First-principles data

Task: estimate the r2SCAN+rVV10 result for the etch step *Zn + *OH + HF(g) → *Zn-F + H2O(g) (HF turning OH into H2O) on hydroxylated wurtzite ZnO(0001), with 5.6 bridging OH per nm² (1.08 nm² cell) (remark: the polar slab has an unscreened field; the saddle covers only a later part of the step).
Answer: r(Zn-F) at the TS, bond formed 2.55 angstrom, r(O-H) at the TS, bond formed 1.01 angstrom, interatomic F-H distance in the activated complex (bond cleaved by the reaction) 1.56 angstrom, length of the shortest of 3 scissile O-Zn bonds in the transition-state geometry 2.05 angstrom, O–Zn separation at the saddle point (longest of 3 bonds broken in the reaction) 3.63 angstrom and lower bound on the imaginary frequency of the transition state 66 cm^-1